According to PBEsol, Sc2RuP [Amm2] has a lowest optical phonon at the zone centre (negative if imaginary) of 97.43 cm⁻¹.
According to PET-OMAD-S (machine-learned potential), NaBeP [P-6m2] has a lowest optical phonon at the zone centre (negative if imaginary) of 152.9 cm⁻¹.
At the HSEsol level, hexagonal FeGe [P6/mmm] shows a lowest optical phonon at the zone centre (negative if imaginary) of 103.0 cm⁻¹.
According to LDA, chalcopyrite-type ZnSnSb2 has a lowest optical phonon at the zone centre (negative if imaginary) of 47.80 cm⁻¹.
At the PBEsol level, Cd5S2Se2Te [I-4m2] shows a lowest optical phonon at the zone centre (negative if imaginary) of 29.30 cm⁻¹, a mean lattice thermal conductivity at 300 K of 3.980 W/(m K), a lattice thermal conductivity across the c axis at 300 K of 4.503 W/(m K) and a mean lattice thermal conductivity at 300 K with a single isotope of each element of 4.039 W/(m K).
According to HSE06, HgTe [P3_221] (+1% (11-20) biaxial strain) has a lowest optical phonon at the zone centre (negative if imaginary) of 16.20 cm⁻¹.
According to r2SCAN+D3(BJ), WMo2S4Te2 [Cm] (uniaxial strain ∥ [010]: +2%) has a lowest optical phonon at the zone centre (negative if imaginary) of 90.24 cm⁻¹.
According to r2SCAN, Lu2O3 [Pnma] has a lowest optical phonon at the zone centre (negative if imaginary) of 56.67 cm⁻¹, a mean electronic relative permittivity of 4.525 and a long-wavelength refractive index (mean over directions) of 2.127. When Lu2O3 (C, Ia-3) is measured, the refractive index is 1.927 (at 589 nm). When Lu2O3 (Ia-3) is measured, the electronic permittivity is 4.
According to r2SCAN, cubic Cs2NaAlF6 (-1% (001) biaxial strain) has a lowest optical phonon at the zone centre (negative if imaginary) of 86.54 cm⁻¹.
At the r2SCAN+D3(BJ) level, GeTe [Cmcm] shows a lowest optical phonon at the zone centre (negative if imaginary) of 21.28 cm⁻¹.
At the HSE06 level, BaGaAlSe4 [P4/nbm] (-0.75% (001) biaxial strain) shows a lowest optical phonon at the zone centre (negative if imaginary) of 35.23 cm⁻¹.
At the PBEsol level, In4Al2P3Sb3 [P3m1] (uniaxial strain ∥ [11-20]: -1.6%) shows a lowest optical phonon at the zone centre (negative if imaginary) of 25.45 cm⁻¹.
According to PBEsol, NiCuN [P4/nmm] (under 12 GPa) has a lowest optical phonon at the zone centre (negative if imaginary) of 120.8 cm⁻¹.
At the r2SCAN level, InP (uniaxial strain ∥ [110]: +2.4%) shows a lowest optical phonon at the zone centre (negative if imaginary) of 289.1 cm⁻¹, a mean lattice thermal conductivity at 300 K of 67.56 W/(m K) and a mean lattice thermal conductivity at 300 K with a single isotope of each element of 68.17 W/(m K). Experiment gives InP (F-43m) a thermal conductivity of 0.68 W/(cm K) (300 K, n-type).
According to r2SCAN, CsAuF6 [R-3m] (-1% (0001) biaxial strain) has a lowest optical phonon at the zone centre (negative if imaginary) of -46.38 cm⁻¹.
At the r2SCAN level, C9Si [R3m] shows a lowest optical phonon at the zone centre (negative if imaginary) of 239.2 cm⁻¹.
At the PET-MAD-S 1.6 (machine-learned potential) level, Cs2NbF4 [I4/mmm] shows a lowest optical phonon at the zone centre (negative if imaginary) of 34.57 cm⁻¹.
At the PBEsol level, Ga5P2As2Sb [R3m] shows a lowest optical phonon at the zone centre (negative if imaginary) of 37.99 cm⁻¹.
At the PBEsol level, Nb5Mo3 [P4/mmm] (under 1.5 GPa) shows a lowest optical phonon at the zone centre (negative if imaginary) of 59.01 cm⁻¹.
At the PBEsol level, CsRb2Ir3S6 [Cm] ((001)-plane biaxial strain: +2%, cell clamped out of plane) shows a lowest optical phonon at the zone centre (negative if imaginary) of 67.43 cm⁻¹.
According to PET-OMAD-S (machine-learned potential), SnSi3 [P-3m1] (on the lattice of GeSi3) has a lowest optical phonon at the zone centre (negative if imaginary) of 12.02 cm⁻¹.
At the r2SCAN level, Ga3NAs2 [P3m1] (+1.2% biaxial strain in the (10-10) plane) shows a lowest optical phonon at the zone centre (negative if imaginary) of 59.38 cm⁻¹.
According to r2SCAN, Pb4SSe2Te [P2/m] has a lowest optical phonon at the zone centre (negative if imaginary) of -49.00 cm⁻¹.
At the PBEsol level, YAl3N4 [R3m] shows a lowest optical phonon at the zone centre (negative if imaginary) of 44.53 cm⁻¹, a mean electronic relative permittivity of 5.859, a long-wavelength refractive index (mean over directions) of 2.421 and a birefringence (extraordinary less ordinary index) of -0.145.